formula; space group; system; method; V/N [Å³/atom]
Ge2Y2Te5; P-3m1; uniaxially strained by -0.5% along [1-100]; DFT (LDA); 29.2